First-principles data

PET-OMat-S (machine-learned potential) run on tetragonal SnPt6Ta (space group P4/mmm, No. 123) finished: arithmetic mean of the Voigt and Reuss shear moduli = 60.73 GPa, E_VRH = 166.0 GPa, second-order elastic constant C11 = 291.3 GPa, second-order elastic constant C12 = 176.7 GPa, second-order elastic constant C13 = 165.0 GPa, second-order elastic constant C33 = 273.5 GPa